DFT results

formula  space group  functional  bulk modulus [GPa]
cubic Ag3TaS4  P-43m  r2SCAN+rVV10  26
monoclinic Zn2FeIrO6  P21/c  r2SCAN+U  203
Y4ZrN5  I4/m  r²SCAN  187
Ba2CaF8  Cm  r²SCAN  55